{"formula": "Ga4AlSb5 (gallium aluminum antimonide)", "sg": "#119", "xc": "GGA-PBEsol", "incompressibility [GPa]": 52}
{"formula": "La2PdGa10 intermetallic", "sg": "#139", "case": "(101) face, 12.9 Å film", "xc": "r2SCAN meta-GGA", "DOS near E_F (about ±0.2 eV) [states/eV per atom]": 0.314}
{"formula": "K2Pd2CoS4 (potassium palladium cobalt sulfide)", "sg": "#69", "xc": "GGA-PBEsol", "minimum optical phonon frequency ω_min at the Γ point (imaginary modes negative) [cm^-1]": 66.82}
{"formula": "MgFe6Ge4 (magnesium iron germanide)", "case": "thin film exposing the (0001) face, about 13 Å thick (on the ordered crystal's own axes), with Si for the outermost Ge", "xc": "HSE06 hybrid DFT", "theoretical E_gap [eV]": 0.00}
{"formula": "Zn3N2 (zinc nitride)", "sg": "#206", "case": "Al_Zn, 1 in 24", "xc": "r2SCAN+D4", "remark": "doubtful: it includes the strain energy of another functional's geometry", "substitutional energy [eV]": -1.68}
{"formula": "CsAuI4O12", "sg": "#5", "case": "neutral Vac_O (site 4 of 6), 36-atom cell, from the pure elements", "xc": "TM", "remark": "doubtful: it includes the strain energy of another functional's geometry", "energy of formation [eV]": 1.54}
{"formula": "VNbCSn", "sg": "#187", "xc": "TM", "DOS near E_F (about ±0.4 eV) [states/eV per atom]": 0.647}
{"formula": "Ba3SiCl2", "sg": "#71", "case": "S_Cl, 1 in 10", "xc": "BEEF-vdW", "remark": "doubtful: it includes the strain energy of another functional's geometry", "substitutional energy [eV]": 0.12}
{"formula": "La6Al2O", "sg": "Fm-3m", "case": "neutral La-on-Al antisite, 36-atom cell", "xc": "r2SCAN meta-GGA", "mean radial shift ⟨Δr⟩ of the defect's first neighbours (negative if inward) [Å]": 0.062, "displacement d_max of the most displaced host atom [Å]": 0.158}
{"formula": "Si2CGe (100) surface", "sg": "#5", "case": "6.9 Å film", "xc": "MACE-MPA-0 (machine-learned potential)", "surface formation energy [J m⁻²]": 0.95}
{"formula": "TaNb3C2N2 (11-20) surface", "sg": "#187", "case": "4.5 Å film", "xc": "HSE06 hybrid DFT", "DOS near E_F (about ±0.2 eV) [states/eV per atom]": 0.504}
{"formula": "Ti", "sg": "P6/mmm", "case": "Bi substituting for Ti (11-fold site), 1 in 36", "xc": "GGA-PBEsol", "DOS near E_F (about ±0.4 eV) [states/eV per atom]": 1.197}
{"formula": "In3GaAs2Sb2", "sg": "#25", "case": "Sn_Sb, 1 in 8", "xc": "r2SCAN meta-GGA", "theoretical E_LUMO − E_HOMO [eV]": 0.000}
{"formula": "barite-type KBF4 (100) surface", "case": "4.3 Å film", "xc": "HSE06 hybrid DFT", "theoretical minimum vertical band gap [eV]": 9.526}
{"formula": "Co3PdNi intermetallic", "sg": "#160", "case": "(11-20) face, 5.1 Å film", "xc": "GGA-PBEsol", "magnetic moment [μB/atom]": 1.26}
{"formula": "Li2MgZnN2 (lithium magnesium zinc nitride)", "sg": "#160", "case": "neutral Vac_Li (site 1 of 2), 24-atom cell", "xc": "DFT-LDA", "theoretical widest DOS gap near the Fermi level E_F [eV]": 1.494, "theoretical E_LUMO − E_HOMO [eV]": 0.000}
{"formula": "Li2ZrF6", "sg": "P-31m", "case": "(10-11) surface, 12.6 Å film", "xc": "HSE06 hybrid DFT", "surface formation energy [J m⁻²]": 0.33}
{"formula": "CdSnAsSb", "sg": "Cc", "case": "(010) surface, 17.9 Å film", "xc": "PBEsol+D3(BJ)", "VBM depth below vacuum [eV]": 4.72}
{"formula": "TaMo5", "sg": "P-3m1", "case": "(10-10) surface, 7.7 Å film", "xc": "r2SCAN meta-GGA", "surface formation energy [J m⁻²]": 3.26}
{"formula": "HfMoN (hafnium molybdenum nitride)", "sg": "#129", "case": "(100) face, 9.5 Å film", "xc": "MACE-MPA-0 (machine-learned potential)", "surface formation energy [J m⁻²]": 2.58}
{"formula": "Sr2FeAuO6 (strontium iron gold oxide)", "sg": "#148", "case": "Ca_Sr, 1 in 6", "xc": "r2SCAN+rVV10", "remark": "not the ground state", "substitutional energy [eV]": 0.16}
{"formula": "MgY3Ag4 intermetallic", "sg": "#123", "case": "neutral Vac_Y (site 1 of 3), 32-atom cell", "xc": "r2SCAN meta-GGA", "DOS near E_F (about ±0.4 eV) [states/eV per atom]": 0.684}
{"formula": "GdVO4 (gadolinium vanadium oxide)", "sg": "#141", "case": "Sr_Gd, 1 in 6", "xc": "HSE06 hybrid DFT", "remark": "doubtful: it includes the strain energy of another functional's geometry", "substitutional energy [eV]": 5.28}
{"formula": "Ca2Ir2Ga intermetallic", "sg": "#71", "case": "(100) face, 4.0 Å film", "xc": "TM", "DOS near E_F (about ±0.2 eV) [states/eV per atom]": 0.877}
{"formula": "In6AlSb7 (indium aluminum antimonide)", "sg": "#146", "xc": "GW (G0W0 from r2SCAN)", "theoretical widest DOS gap near the Fermi level E_F [eV]": 0.519, "theoretical E_LUMO − E_HOMO [eV]": 0.519}
{"formula": "Ti3Ta4VC4 (titanium tantalum vanadium carbide)", "sg": "#156", "case": "Nb_Ti (site 1 of 3), 1 in 12", "xc": "GGA-PBEsol", "DOS near E_F (about ±0.4 eV) [states/eV per atom]": 0.647}
{"formula": "La2BiS", "sg": "R-3m", "xc": "HSE06 hybrid DFT", "remark": "doubtful: it includes the strain energy of another functional's geometry", "formation enthalpy [eV atom⁻¹]": -1.77}
{"formula": "Hf2NbVN4", "sg": "Cm", "xc": "PBEsol+DMFT", "largest long-lived d-shell local moment in the paramagnetic state [Bohr magnetons]": 0.430, "largest instantaneous d-shell moment m_inst [Bohr magnetons]": 1.771, "quasiparticle mass enhancement 1/Z": 1.490}
{"formula": "Zn3Se2Te (10-10) surface", "sg": "#186", "case": "3.5 Å film", "xc": "HSE06 hybrid DFT", "VBM depth below vacuum [eV]": 5.86}
{"formula": "BaPd2GeAs (100) surface", "sg": "#139", "case": "4.4 Å film", "xc": "PET-OMAD-S (machine-learned potential)", "surface formation energy [J m⁻²]": 0.94}
{"formula": "Ba2SrMg3O6 (barium strontium magnesium oxide)", "sg": "#5", "xc": "r2SCAN meta-GGA", "conduction-band effective mass [mₑ]": 0.44}
{"formula": "Mg2Au9 intermetallic", "sg": "#2", "case": "neutral Vac_Au (site 1 of 5), 33-atom cell", "xc": "r2SCAN+SOC", "DOS near E_F (about ±0.4 eV) [states/eV per atom]": 0.268}